First-principles data

Within PBEsol on HSE06 geometries, a V(Ga) center in monoclinic gallium(III) oxide (charge -1, spin 1, on the Ga site with 4 O at a mean 1.84 Å, about C2h symmetry, nucleus: Ga with 6 O at 1.97 to 2.03 Å, part of the defect, 3.72 Å from the atom with the most spin) is found to have a CQ(⁶⁹Ga) of 18.9 MHz and an atomic spin population (Voronoi partitioning) of -0.002 electrons.